First-principles data

Within HSE06//r2SCAN+rVV10, the (100) surface of Si0.5Ge0.5, reconstructed p(2×2) with buckled dimers and initially bare, after adsorbing 9.8 H per square nanometre (1.23 nm² cell) (remark: a rebuilt layer, which a real surface needn't reach; one random arrangement of the alloy; r2SCAN+rVV10 missed its lab check on level shifts) is found to have a valence band edge of the top half of the slab, referenced to the vacuum level of -5.27 eV and a lowest unoccupied state in the upper half of the slab, referenced to the vacuum level of -3.35 eV.
Within HSE06//r2SCAN+rVV10, initially bare α-Al2O3(1-102), after adsorbing 4.1 HF per nm² (1.22 nm² cell) is found to have a valence band edge of the top half of the slab, referenced to the vacuum level of -9.00 eV and a lowest unoccupied state in the upper half of the slab, referenced to the vacuum level of -2.24 eV.
hydroxylated monoclinic ZrO2(001) with 7.5 μ-OH per nm², after adsorbing 1.9 HF/nm² (1.07 nm² cell) was studied in r2SCAN+rVV10, where its valence band edge of the top half of the slab, referenced to the vacuum level equals -6.96 eV and its lowest unoccupied state in the upper half of the slab, referenced to the vacuum level equals -2.64 eV.
Within HSE06//r2SCAN+rVV10, β-Si3N4(10-10) (4.5 NH2/nm², 4.5 NH/nm²) after Br substitution of 3.0 NH2/nm² (1.32 nm² cell) is found to have a valence band edge of the top half of the slab, referenced to the vacuum level of -6.38 eV and a lowest unoccupied state in the upper half of the slab, referenced to the vacuum level of -1.32 eV.